First-principles data

According to r2SCAN, MgCdZn2O4 in Amm2 has an E_f of -1.80 eV per atom.
According to r2SCAN, Ca2Pb3Sn3 in P-4m2, no. 115 (remark: doubtful: it includes the strain energy of another functional's geometry) has an E_f of -0.36 eV per atom.
At the r2SCAN level, tetragonal strontium hafnate (remark: doubtful: it includes the strain energy of another functional's geometry) shows an E_f of -3.74 eV per atom. When SrHfO3 (monoclinic) is measured, the formation enthalpy is -1783.6 kJ/mol, or -3.6972 eV/atom (298 K).
According to rSCAN, RbTl3Ga4Se4Te4 in C222 (remark: doubtful: it includes the strain energy of another functional's geometry) has an E_f of -0.64 eV per atom.